Calculated properties

Compound & Space group & System & Theory & Average volume per atom [A^3/atom] \\
\hline
Nb$_2$S$_3$Se & P3m1 & under 1.5 GPa & r²SCAN+D3(BJ) & 20 \\